crystal  system  functional  remark  result
CH<sub>2</sub>CC* → CHCC* + H*, Al/Cu-terminated θ-CuAl<sub>2</sub>(101)  -  RPBE//rev-vdW-DF2  the surface itself rearranges; the barrier may be far too high, as the path may not begin at the reactant's lowest pose  activation barrier from the adsorbed reactant 1.35 eV
reaction Ni(EtCp)2* → Ni(EtCp)* + (EtCp)* on Al-terminated Ni2Al3(10-11)  -  RPBE//rev-vdW-DF2  DFT didn't follow the whole path; the saddle is mainly another motion than the bond's breaking  activation barrier from the adsorbed reactant 1.15 eV; energy of the transition state relative to the gas-phase reactant 0.46 eV
the reaction CH3C(CH)O* → CH3CCH* + O* on Al-terminated NiAl(100)  -  rev-vdW-DF2  this method missed its lab check; the surface itself rearranges  activation barrier from the adsorbed reactant 0.57 eV
AlHI<sub>2</sub>* dissociation to AlI<sub>2</sub>* + H* on the (110) face of Al-terminated D0₂₃ (ZrAl3-type) ZrAl<sub>3</sub>  -  RPBE//rev-vdW-DF2  -  activation barrier from the adsorbed reactant 0.30 eV; energy of the transition state relative to the gas-phase reactant -1.47 eV
reaction HfH(cyclo[CCHCHCHCH])(NH)* → Hf(cyclo[CCHCHCHCH])(NH)* + H* on Hf/N-terminated HfN(100)  -  r2SCAN+rVV10//rev-vdW-DF2  the same calculation in rev-vdW-DF2 missed its lab check  activation barrier from the adsorbed reactant 1.23 eV
the reaction SiH3N(CH3)2* → N(CH3)2* + SiH3* on Ni/Si-terminated NiSi(111) precovered with 8.6 CO per nm²  1.16 nm² cell  optB88-vdW//rev-vdW-DF2  the same calculation in rev-vdW-DF2 missed its lab check on clean surfaces' barriers; the surface itself rearranges; the layer rearranges into a higher form than its reference, and a lower one may exist; only an estimate, as no saddle converged  activation barrier from the adsorbed reactant 2.60 eV; energy of the transition state relative to the gas-phase reactant 1.96 eV
the reaction Al(EtCp)Cl2* → AlCl2* + (EtCp)* on Al/Ir-terminated IrAl(110)  -  RPBE//rev-vdW-DF2  an adsorbate's ring lies on the surface, and has nearly left its metal  activation barrier from the adsorbed reactant 0.58 eV
Cl loss from Al(CH<sub>3</sub>)<sub>2</sub>Cl* to give Al(CH<sub>3</sub>)<sub>2</sub>* and Cl* on the Al-terminated (110) facet of Al<sub>3</sub>Ti already carrying 6.4 I adatoms per nm²  slab area 1.4 × 10⁻¹⁴ cm² per cell  optB88-vdW//rev-vdW-DF2  the same calculation in rev-vdW-DF2 missed its lab check on clean surfaces' barriers; the surface itself rearranges; the layer rearranges into a lower form than its reference; an adsorbed state may be short-lived; the layer has a lower arrangement that the search missed; the saddle has no imaginary mode on a rigid slab; counts from the reactant's rearranged layer; the top may be too high, as its layer is in a higher form than the reactant's  activation barrier from the adsorbed reactant 0.73 eV